## an O vacancy holding two H in amorphous InGaZnO4, mean over sites
DD-PBE0 results
remark: a learned potential made the glass; not checked against measurements; a larger cell would probably lower r2SCAN's barrier at some sites
lowest single-hop energy barrier to association of two cation-bound H atoms into H2 at net charge 0: 1.36 eV